Simulation summary

gallium mononitride (GaN), zinc at the gallium position adjacent to cadmium at the gallium position, charge -1, spin 1/2, about C1 symmetry, nucleus: Ga with 4 N at 1.91 to 1.95 Å, 1.91 Å from the atom with the most spin by DD-PBE0 on HSE06 geometries (remark: the isotropic part lacks core polarization) → ⁶⁹Ga isotropic hyperfine coupling -80.5 MHz, anisotropic part (A∥ − a_iso)/2 of the ⁶⁹Ga hyperfine interaction -1.46 MHz